First-principles data

With AM05, we obtain for monoclinic Mg6Ga3SiGe2 (#5) (remark: doubtful: it includes the strain energy of another functional's geometry) an energy relative to the composition-weighted average of Mg2GaSi and Mg2GaGe in their Amm2 forms of 0.228 meV atom⁻¹.